First-principles data

ordered In0.5Al1.5O3 (C2/c) | r2SCAN | theoretical density 4.63 g/cm3 | decomposition energy (negative if stable) 36 meV per atom | cohesive energy (E_coh) 5.93 eV per atom